- O2 on Ge(110) whose top Ge atoms each carry one H, molecularly adsorbed at 0.74 per nm²: r2SCAN+rVV10 (remark: at best metastable, as a reacted form is lower in r2SCAN+rVV10) smallest interatomic distance between non-bonded adsorbate O and surface Ge atoms 3.56 Å, largest change in O–O bond distance upon adsorption 0.001 Å